Simulation summary

## CsRbSi2 (space group C2/c)
r2SCAN+rVV10 results
magnetic moment: 0.00 μB per atom

## TlReO3 (space group Cmcm), (100)-oriented surface
r2SCAN meta-GGA results
surface energy: 0.06 J/m²

## TiSn7O16 (space group C2)
r2SCAN+rVV10 results
volume: 11.6 Å³ per atom

## LiCu3Cd6Ga4S14 (space group C2)
HSE06 hybrid DFT results
calculated least direct gap: 1.63 eV
calculated band gap with spin-orbit coupling: 1.62 eV

## Co6Sn2B (space group Fm-3m)
r2SCAN meta-GGA results
elongation of the equilibrium shape: 1
flatness of the equilibrium shape: 1
mean surface energy of the equilibrium shape: 1.45 J/m²
formation energy of a 5 nm particle: 0.230 eV per atom
share of the equilibrium shape on {100}: 23 %

## SrLa2GaHf5Se3S10 (space group C2/m)
r2SCAN meta-GGA results
formation energy: -1.88 eV per atom

## Tl2Mg10Cd4InAlSe16 (space group Pm)
r2SCAN meta-GGA results
volume: 27.4 Å³ per atom

## ZrNi4As2 (space group P42/mnm), (221) surface
r2SCAN meta-GGA results
surface energy: 1.57 J/m²

## MgHg3Te4 (space group P-43m)
r2SCANh results
magnetic moment: 0.00 μB per atom

## K2Y4C6Te5 (space group P-3m1)
r2SCAN+rVV10 results
bulk modulus: 70 GPa

## RhZnAl2 (space group P4/mmm)
r2SCAN meta-GGA results
density: 6.59 g/cm³
energy above competing phases: 94 meV/atom
cohesive energy: 4.09 eV/atom
states at Fermi level: 0.34 per eV per atom

## AgZnGaTe3 (space group Cm)
HSE06 hybrid DFT results
calculated least direct gap: 0.98 eV

## NiGe(OH)6 (space group P21)
r2SCAN+U results
remark: the magnetic order is undecided
magnetic moment: 0.00 μB per atom

## UNi3 (space group P-4m2)
r2SCAN meta-GGA results
remark: the magnetic order is undecided
magnetic moment: 0.45 μB per atom

## LiTlBa2Mg4W2O8(PO4)4 (space group C2/m)
r2SCAN+rVV10 results
density: 4.75 g/cm³
energy above competing phases: 129 meV/atom
cohesive energy: 5.62 eV/atom

## Nb3O4(PO4)2F (space group P21/c)
r2SCAN+rVV10 results
formation energy: -2.78 eV per atom

## MgWSiN4 (space group I-4)
r2SCAN meta-GGA results
volume: 13.4 Å³ per atom

## Ni2Sb (space group P4/nmm)
r2SCAN meta-GGA results
volume: 14.4 Å³ per atom

## CaMn2O4 (space group Pnma)
r2SCAN+U results
shear modulus: 74 GPa
Young's modulus: 188 GPa

## AsPSe3 (space group Pnn2), (010) surface
r2SCAN+D4 results
surface energy: 0.14 J/m²

## Y7Cu16TcO32 (space group C2)
r2SCAN+U results
remark: the magnetic order is undecided
magnetic moment: 0.00 μB per atom

## BaSr2GeO5 (space group I4/mcm)
derived from HSE06, and from the study of self-trapping (r2SCAN, with the carrier's self-interaction removed), with any spin-orbit correction results
calculated band gap, with any spin-orbit shift, less the depth of the self-trapped hole's level: 2.83 eV

## Ca2MgScAlSiS8 (space group P21/m)
r2SCAN meta-GGA results
density: 2.39 g/cm³
energy above competing phases: -8 meV/atom
cohesive energy: 4.75 eV/atom

## KNaIn2F6 (space group Pc)
r2SCAN+rVV10 results
formation energy: -2.75 eV per atom